Calculated properties

When slip by 1/2[1-10] on (111) in Cd1 S1 (space group F-43m) (glide-set slip) is calculated with HSE06 on r2SCAN geometries (remark: not checked against measurements), the unstable stacking fault energy γ_usf with relaxation only normal to the slip plane is 2150 mJ/m². When an O atom (bonded to 2 Ga and 1 Zn; 2.65 Å from the defect) at interstitial H (charge +1; as a hydroxyl; nearest metals Ga at 2.4 Å, In at 2.6 Å, Zn at 2.7 Å, Zn at 2.7 Å and Ga at 2.9 Å) in non-crystalline InGaZnO4 formed by cooling at 3 kelvin per picosecond is calculated with DFT-r2SCAN (remark: such values missed their lab check; a learned potential made the glass), the oxygen-17 quadrupolar coupling C_Q is 4.86 MHz and the EFG asymmetry parameter η is 0.28.